Calculated properties

We ran DFT-PBE on NiBrCl (space group R3m, #160) and found that its energy of formation is -0.53 eV per atom.